BaSrRu2O6 in Fm-3m was studied in MACE-MPA-0 (machine-learned potential), where its arithmetic mean of the Voigt and Reuss shear moduli equals 60.95 GPa, its E_VRH equals 162.8 GPa, its elastic tensor component C11 equals 230.1 GPa, its elastic tensor component C12 equals 132.1 GPa, its elastic tensor component C44 equals 70.55 GPa and its Hill-averaged Poisson ratio equals 0.335.